Computed values

1. hydroxylated wz-ZnO(0001) (5.6 μ-OH nm⁻²), surface Zn atom (bonded to 4 O, and to O of the adsorbate; 1.1 Å below the adsorbate-free surface's top heavy atom; one of 4 alike) beside reacted HCOOH (split into OH (on Zn) and CHO (on O and Zn)), at a coverage of 0.92/nm²: HSE06 ΔSCF on r2SCAN+rVV10 geometries (remark: the slab has an unscreened polarization field; the slab's own field lowers the top's lines by roughly 0.2 eV against the substrate's; other products may be lower) core-level Zn 2p3/2 binding-energy shift (relative to the substrate's own line) 0.16 eV
2. a 5-layer stack of WSe2 in AbA CaC BcB CaC AcA stacking, sites lettered from the bottom, anions in capitals: rev-vdW-DF2 (remark: not checked against measurements; sensitive to the choice of valence shells) interlayer binding energy (per interface) 22.63 meV/Å²